WC run on Zr6RuBi2 (P31m), substitutional hafnium on the zirconium site (HfZr) (14-fold site), on 1 of 18 sublattice sites (remark: doubtful: it includes the strain energy of another functional's geometry) finished: substitution energy = 0.07 eV
SevenNet-0 (machine-learned potential) run on MgLaSn (P4/nmm), neutral carbon interstitial defect (C_i), 24-atom simulation cell, with respect to the elemental phases finished: defect formation energy = 0.99 eV
r2SCAN+D3(BJ)-ATM run on ordered InAs0.5Sb0.5 (P4/nmm) finished: density of states within about 0.4 eV of the Fermi level = 0.355 states/eV per atom
r²SCAN run on Ca3ZnN (Pm-3m) finished: density of states within about 0.4 eV of the Fermi level = 0.572 states/eV per atom
r²SCAN run on CdZn2Se3 (Cc), (0 1 0) slab, film thickness 18.4 Å finished: surface energy = 0.40 J/m2
r²SCAN run on MgPd5Al4 (P4/mmm), (110) surface, 4.3 Å film (remark: doubtful) finished: density of states within about 0.2 eV of the Fermi level = 0.423 states/eV per atom
r2SCAN+D3(BJ) run on ZrNbSn2S8 (Pm) finished: density of states within about 0.4 eV of the Fermi level = 0.210 states/eV per atom
PBEsol run on Mg4CdBeS3Te3 (Cm) finished: hole mass (harmonic mean over directions) = 0.658 m_e, median energy of the optical transitions = 5.283 eV, energy of mixing from Cd5BeS3Te3 and Mg5BeS3Te3 in the Cm structure = 12.00 meV/atom